Formula  Symmetry  Method  Remark  Result
B2 CdTm  -  r2SCAN  -  ε_2^inter(3 eV) 11; ε_2^inter(5 eV) 4.2
Zr2Si2TeS  P4mm  r2SCAN  -  V_zz(Si) -5.27 ×10²¹ V/m²; EFG asymmetry parameter η at the Si site 0.01; V_zz(Te) 5.31 ×10²¹ V/m²; EFG asymmetry parameter η at the Te site 0.00; V_zz(S) -4.81 ×10²¹ V/m²; EFG asymmetry parameter η at the S site 0.00
Tutton's salt Cs2Ni(SO4)2·6H2O  -  r²SCAN+U  -  average Bader volume of Cs 36.2 Å^3; average Bader volume of Ni 9.0 Å^3; average Bader volume of H 1.7 Å^3; average Bader volume of S 3.6 Å^3; average Bader volume of O 17.5 Å^3
Eu2TiO5  Pnma  r2SCAN  -  E_form -3.31 eV atom⁻¹
ZrTe2  P63mc  r²SCAN+rVV10  -  width of the hyperbolic region 0.04 eV; average interband contribution to Im(ε) in the 800–2500 nm range 15
AlCr2C  R3m  r2SCAN  -  V_zz(Al) -3.08 ×10²¹ V/m²; EFG asymmetry parameter η at the Al site 0.02; size of the Al NMR quadrupolar coupling C_Q 10.9 MHz; highest nuclear quadrupole resonance frequency of aluminum 3.28 MHz; V_zz(C) 0.54 ×10²¹ V/m²; EFG asymmetry parameter η at the C site 0.46
FeP3O9  P212121  r²SCAN+U  -  net magnetization 0.00 μB/atom
Ca2V(HPO4)2(PO4)·H2O  C2/c  r²SCAN+U  -  J_s 0.096 T
LiVTe2  C2/m  r2SCAN  -  EFG asymmetry parameter η at the Te site 0.92
C4H6N4  C2/c  HSE06  -  calculated bandgap 3.13 eV
Ga3Ca  P63/mmc  r2SCAN  -  CIELAB lightness 87; a* value 0.00; b* coordinate in CIELAB colour space 3; chroma (C*_ab) 3
AgB2F8  C2/m  r²SCAN+rVV10  -  largest local spin moment inside an integration sphere 0.60 μB
Y3ZnIn2  P4/mmm  r2SCAN  -  plasma energy ħω_p 3.20 eV; root mean square (RMS) electron velocity on the Fermi surface 4.40 ×10⁵ m/s; ρ_0 × λ 25.5 ×10⁻¹⁶ Ω m²; lowest Drude plasma frequency 2.48 eV; ω_p,max 3.51 eV; product of bulk resistivity and mean free path (ρ_0λ) along the optimal axis 22.3 ×10⁻¹⁶ Ω m²
Ir5Sc3Si2  P4/mbm  r2SCAN  -  reflection dip wavelength λ_dip 490 nm; reflectance at the local minimum of the reflection spectrum 42 %
MoK2Cl2F4  C2/m  r²SCAN+U shifted to the HSE06 gap  -  calculated absorption threshold measured from the band-gap energy 2.33 eV; photon energy at which the direct absorption coefficient reaches 10 μm⁻¹ 5.60 eV; optical absorption coefficient for vertical transitions at a wavelength of 589 nm 0.00 per μm; photovoltaic efficiency limit of a 0.5 μm film from direct optical transitions 0.5 %
LiCrPO4  P21/m  HSE06  -  max abs(m) in Cr atomic spheres 3.12 μB
SnLuLi  P63mc  HSE06  -  calculated bandgap 0.00 eV
BaNdMn2O6  P4/mmm  r²SCAN+U  4f levels left out  total moment (4f moments not included) 7 μB per formula unit; magnetisation excluding the 4f contribution 0.69 T; percent spin polarization at the Fermi level excluding 4f moments 100
C9H11BrN2O3  P-1  r²SCAN+rVV10  -  E_form -0.31 eV atom⁻¹
Ru2CaRbO8  P-3m1  r2SCAN  -  size of the Ca NMR quadrupolar coupling C_Q 1.38 MHz; highest nuclear quadrupole resonance frequency of calcium 0.295 MHz; V_zz(Ru) 2.50 ×10²¹ V/m²; EFG asymmetry parameter η at the Ru site 0.00; size of the Ru NMR quadrupolar coupling C_Q 27.8 MHz; highest nuclear quadrupole resonance frequency of ruthenium 8.35 MHz
SnMnCuSe4  Imma  r2SCAN  -  second-order elastic constant C44 38.0 GPa; second-order elastic constant C55 36.1 GPa; second-order elastic constant C66 14.6 GPa
V3ZrO9  Cc  r²SCAN+U  -  second-order elastic constant C44 16.3 GPa; second-order elastic constant C55 33.5 GPa; second-order elastic constant C66 33.9 GPa; second-order elastic constant C15 -6.4 GPa; second-order elastic constant C25 5.3 GPa; second-order elastic constant C35 9.8 GPa
Np2K3O5F2  Cmcm  r²SCAN+U  -  E_form -3.06 eV atom⁻¹
La4ZrN5  I4  r2SCAN  -  CIELAB lightness 55; a* value -1; b* coordinate in CIELAB colour space -4; chroma (C*_ab) 4